{"compound": "AuSbTe", "space_group": "C2/c", "system": "temperature: 600, doping: 19", "method": "DFT-r2SCAN", "computed E_g with SOC (negative values indicate band overlap) [eV]": 0.25}